Simulation summary

crystal, case, method, remark, decadic logarithm of the uptake rate ratio r(W(110))/r(HfO₂) at 150 °C, decadic logarithm of the uptake rate ratio r(W(110))/r(HfO₂) at 250 °C
clean W(110) vs. amorphous HfO₂ with 6.7 OH/nm², "initial uptake of tetrakis(dimethylamido)hafnium after the inhibitor (dimethylamino)trimethylsilane (100 Pa; a layer with a one-molecule gap in each cell wherever it stays), precursor partial pressure 10 Pa", transition-state theory on r2SCAN+rVV10 (no better than guessing on published processes), "this method missed its lab check on sticking probabilities; first steps on ideal surfaces, not a film's selectivity; one patch of a glass that a learned potential made; this approach missed its lab check on selectivity; uptake on HfO2 is rough; uptake on W(110) may be too high", 0.0, 0.0